* I substituting for one Cu atom at a depth of 2.1 Å in Cu(111): rev-vdW-DF2 (remark: metastable, as a structure with a displaced host atom lies over 1 eV lower) h_I above the clean-surface top atomic plane -1.86 Å, distance of I from the ideal lattice position 0.20 Å, I–Cu nearest-neighbour distance 2.63 Å, Bader charge of the iodine atom -0.09 e, maximum host-atom displacement 0.46 Å
* I_Si defect in the topmost plane of the Si-terminated (10-12) surface of TaSi2, relaxed I position: off-site: rev-vdW-DF2 h_I above the clean-surface top atomic plane 1.22 Å, distance of I from the ideal lattice position 1.72 Å, I–Ta nearest-neighbour distance 2.84 Å, Bader charge of the iodine atom -0.45 e, maximum host-atom displacement 0.12 Å
* I substituting for one Pd atom at a depth of 2.3 Å in Pd(111): rev-vdW-DF2 h_I above the clean-surface top atomic plane -2.02 Å, distance of I from the ideal lattice position 0.24 Å, I–Pd nearest-neighbour distance 2.72 Å, Bader charge of the iodine atom 0.46 e, maximum host-atom displacement 0.17 Å
* Ni/Si-terminated NiSi(111) with one Ni atom 4.0 Å below the surface replaced by I, axis convention b < a < c: rev-vdW-DF2 (remark: metastable, as a structure with a displaced host atom lies over 1 eV lower) h_I above the clean-surface top atomic plane -3.54 Å, distance of I from the ideal lattice position 0.60 Å, I–Ni nearest-neighbour distance 2.41 Å, I–Si nearest-neighbour distance 2.60 Å, Bader charge of the iodine atom -0.29 e, maximum host-atom displacement 1.18 Å
* Rh(211) (stepped surface) with I on one top-plane Rh site, relaxed I position: off-site: rev-vdW-DF2 h_I above the clean-surface top atomic plane 1.10 Å, distance of I from the ideal lattice position 1.27 Å, I–Rh nearest-neighbour distance 2.73 Å, Bader charge of the iodine atom -0.08 e, maximum host-atom displacement 0.06 Å
* I in place of one Si atom 4.4 Å below the Co/Si-terminated CoSi(100) surface: rev-vdW-DF2 h_I above the clean-surface top atomic plane -4.33 Å, distance of I from the ideal lattice position 0.06 Å, I–Co nearest-neighbour distance 2.41 Å, I–Si nearest-neighbour distance 2.86 Å, Bader charge of the iodine atom 0.01 e, maximum host-atom displacement 0.21 Å
* I substituting for one Ir atom at a depth of 4.4 Å in Ir(111): rev-vdW-DF2 h_I above the clean-surface top atomic plane -4.34 Å, distance of I from the ideal lattice position 0.05 Å, I–Ir nearest-neighbour distance 2.77 Å, Bader charge of the iodine atom 0.57 e, maximum host-atom displacement 0.15 Å
* I_Si defect in the topmost plane of the Si-terminated (111) surface of CoSi2, relaxed I position: off-site: rev-vdW-DF2 h_I above the clean-surface top atomic plane 0.95 Å, distance of I from the ideal lattice position 0.95 Å, I–Co nearest-neighbour distance 2.65 Å, Bader charge of the iodine atom -0.14 e, maximum host-atom displacement 0.09 Å
* Co(0001) (FM state) with I on one Co site 1.9 Å deep: rev-vdW-DF2 h_I above the clean-surface top atomic plane -1.90 Å, distance of I from the ideal lattice position 0.04 Å, I–Co nearest-neighbour distance 2.55 Å, Bader charge of the iodine atom -0.07 e, change in the slab's magnetic moment -2.6 μB, maximum host-atom displacement 0.24 Å
* one I-for-Si substitution 5.6 Å deep in ZrSi2(021) with Si termination, axes c < a < b: rev-vdW-DF2 h_I above the clean-surface top atomic plane -5.48 Å, distance of I from the ideal lattice position 0.13 Å, I–Zr nearest-neighbour distance 2.78 Å, I–Si nearest-neighbour distance 2.83 Å, Bader charge of the iodine atom -0.72 e, maximum host-atom displacement 0.86 Å
* I in place of one N atom in the top plane of the TiN(100) surface, relaxed I position: off-site: rev-vdW-DF2 (remark: run without spin, though it may be magnetic) h_I above the clean-surface top atomic plane 1.96 Å, distance of I from the ideal lattice position 1.96 Å, I–Ti nearest-neighbour distance 3.06 Å, I–N nearest-neighbour distance 3.57 Å, Bader charge of the iodine atom -0.63 e, maximum host-atom displacement 0.13 Å
* substitutional I atom in the top layer of Ta(110), relaxed I position: off-site: rev-vdW-DF2 h_I above the clean-surface top atomic plane 1.79 Å, distance of I from the ideal lattice position 2.12 Å, I–Ta nearest-neighbour distance 2.89 Å, Bader charge of the iodine atom -0.56 e, maximum host-atom displacement 0.16 Å
* I_Ni in δ-Ni2Si(100) (Ni-terminated, 4.4 Å below the surface), axis convention b < a < c: rev-vdW-DF2 (remark: metastable, as a structure with a displaced host atom lies over 1 eV lower) h_I above the clean-surface top atomic plane -4.00 Å, distance of I from the ideal lattice position 0.41 Å, I–Ni nearest-neighbour distance 2.48 Å, I–Si nearest-neighbour distance 2.76 Å, Bader charge of the iodine atom 0.01 e, maximum host-atom displacement 0.78 Å
* I substituting for one Ti atom at a depth of 4.5 Å in Ti(0001): rev-vdW-DF2 (remark: magnetic, but relaxed without spin) h_I above the clean-surface top atomic plane -4.45 Å, distance of I from the ideal lattice position 0.08 Å, I–Ti nearest-neighbour distance 2.94 Å, Bader charge of the iodine atom -1.27 e, maximum host-atom displacement 0.13 Å
* I_Al in CuAl2(001) (θ phase, Al termination, depth 4.7 Å): rev-vdW-DF2 (remark: run without spin, though it may be magnetic) h_I above the clean-surface top atomic plane -4.58 Å, distance of I from the ideal lattice position 0.21 Å, I–Cu nearest-neighbour distance 2.75 Å, I–Al nearest-neighbour distance 2.86 Å, Bader charge of the iodine atom -0.59 e, maximum host-atom displacement 0.33 Å
* one iodine atom incorporated at the ruthenium lattice site 4.2 Å below the ruthenium/silicon-terminated (110) surface of RuSi with the CsCl-type structure: rev-vdW-DF2 h_I above the clean-surface top atomic plane -4.06 Å, distance of I from the ideal lattice position 0.18 Å, I–Si nearest-neighbour distance 2.71 Å, I–Ru nearest-neighbour distance 2.81 Å, Bader charge of the iodine atom -0.11 e, maximum host-atom displacement 0.36 Å